DFT results

At the DFT (r2SCAN) level, a neutral vacant Si site (Va_Si) (next to 2 Ge and 2 Si) in Ge2Si3 [I4_1] (supercell of 40 atoms, under germanium-rich conditions) shows a formation energy E_f of 3.52 eV. According to DFT-PBEsol, As substituting for Si (As_Si) in Ti5GeSi2 [Fmmm] (sublattice concentration 1/8) has a DOS within ~0.4 eV of EF of 0.982 states/eV per atom.